First-principles data

At the phonons alone in PBEsol, at 300 K level, hexagonal Hf2CSe (P63/mmc, no. 194) shows a mean free path of electrons at 300 K of 26.2 nm.

According to phonons alone in PBEsol, at 300 K, orthorhombic LiSrSnGe (Cmcm, no. 63) has a mean free path of electrons at 300 K of 7.0 nm.

At the phonons alone in PBEsol, at 300 K level, Mg2TiB6 (P6/mmm) shows a mean free path of electrons at 300 K of 16.6 nm.

According to phonons alone in PBEsol, at 300 K, cubic CoRuAl2 (Fm-3m, no. 225) has a mean free path of electrons at 300 K of 21.0 nm.